First-principles data

ordered Mg0.5Cd0.5At2 (I41/a, #88) was studied in r²SCAN+D3(BJ), where its ΔEf equals -0.98 eV/atom.
CuAs (P-3m1, #164) was studied in DFT (r2SCAN), where its ΔEf equals 0.11 eV/atom.
CaHfSb (P4/nmm) was studied in LAK (remark: doubtful: it includes the strain energy of another functional's geometry), where its ΔEf equals -0.63 eV/atom.
Nb4CuAgAl6 (C2/m, #12) was studied in MACE-MPA-0 (machine-learned potential), where its ΔEf equals -0.26 eV/atom.
Within hybrid DFT (HSE06), MnCo2FeN (P4/mmm, #123) (remark: doubtful: it includes the strain energy of another functional's geometry) is found to have a ΔEf of -0.16 eV/atom.
Within PET-OMAD-S (machine-learned potential), TiAuAl (I4mm, #107) is found to have a ΔEf of -0.45 eV/atom.
Within TM, ordered Mg0.5Cd0.5Te0.5S0.5 (Pm, #6) is found to have a ΔEf of -0.72 eV/atom.
Within DFT (PBEsol), Ti6Sn2O (P-3m1, #164) is found to have a ΔEf of -0.96 eV/atom.
AuCd2GaTe4 (I-42m, #121) was studied in optB88-vdW, where its ΔEf equals -0.28 eV/atom.
Ge3C (P-4m2, #115) was studied in PET-OMAD-S (machine-learned potential), where its ΔEf equals 0.48 eV/atom.
Ta2Sn (I4/mmm, #139) was studied in PET-MAD-S 1.6 (machine-learned potential), where its ΔEf equals 0.00 eV/atom.
Within DFT (LDA), HfRuCu4 (F-43m, #216) is found to have a ΔEf of -0.13 eV/atom.
Mg2PbGeP2As2 (C2) was studied in DFT (PBEsol), where its ΔEf equals -0.17 eV/atom.
ordered Na0.5Li0.5SnF3 (R3, #146) was studied in PET-MAD-S 1.6 (machine-learned potential), where its ΔEf equals -2.66 eV/atom.
Within DFT (r2SCAN), CuGaCl4 (I-4, #82) is found to have a ΔEf of -1.11 eV/atom.
Within mBEEF, ordered Cd0.25Hg0.5Zn0.25S (I-42m, #121) is found to have a ΔEf of -0.48 eV/atom.